First-principles data

Compound & Space group & Case & Method & net spin within the atom's Voronoi cell [electrons] \\
\hline
4H-SiC & P63mc & Ga on Si's site next to Mg on Si's site, 4H polytype, charge 0, spin 3/2, on the hexagonal site of Si and the quasi-cubic site of Si, about Cs symmetry, nucleus: Si with 4 C at 1.86 to 1.88 Å, 3.89 Å from the atom with the most spin, mean of 2 alike & DD-PBE0 on HSE06 geometries & 0.008 \\
monoclinic hafnium(IV) oxide & - & Nb dopant on a Hf site neighboring a C dopant on an O site ($\mathrm{Nb_{Hf}}$–$\mathrm{C_{O}}$), charge -2, spin 1/2, on the O site with 4 Hf at a mean 2.20 Å, about C1 symmetry, nucleus: Nb with 1 C at 1.99 Å and 6 O at 2.10 to 2.36 Å, part of the defect and with the most spin & r2SCAN on HSE06 geometries & 0.711 \\